1. orthorhombic CuSi<sub>2</sub>P<sub>3</sub> in Imm2, no spin: r2SCAN formation energy from the elements -0.27 eV atom⁻¹